Q: What does PBE give for Hf4AlNbC6 (C2)?
A: The mean nearest-neighbour (NN) distance of hafnium for a coordination number of 6 is 2.296 Å and the mean nearest-neighbour (NN) distance of aluminum for a coordination number of 6 is 2.279 Å.

Task: estimate the PBEsol result for HfZrO4 (P21/c).
Answer: mean nearest-neighbour (NN) distance of hafnium for a coordination number of 6 2.078 Å

Q: What does PBE give for Hf4S5Se2Te (Cm)?
A: The mean nearest-neighbour (NN) distance of hafnium for a coordination number of 6 is 2.637 Å.

Q: What does PBE give for Hf2Al3NbC6 (C2)?
A: The mean nearest-neighbour (NN) distance of hafnium for a coordination number of 6 is 2.267 Å and the mean nearest-neighbour (NN) distance of aluminum for a coordination number of 6 is 2.220 Å.

Task: estimate the PBE result for ZrHf2TiO8 (P-1).
Answer: mean nearest-neighbour (NN) distance of hafnium for a coordination number of 6 2.091 Å

Q: What does PBE give for Pb3Hf2TiO9 (Cm)?
A: The mean nearest-neighbour (NN) distance of hafnium for a coordination number of 6 is 2.098 Å.

Q: What does PBE+D3(BJ) give for Hf3S4Se2 (C2/m)?
A: The mean nearest-neighbour (NN) distance of hafnium for a coordination number of 6 is 2.584 Å.

Q: What does PBE give for Hf2TaC3 (Immm)?
A: The mean nearest-neighbour (NN) distance of hafnium for a coordination number of 6 is 2.302 Å.

Task: estimate the r2SCAN result for HfZrSn2S8 (C222).
Answer: mean nearest-neighbour (NN) distance of hafnium for a coordination number of 6 2.534 Å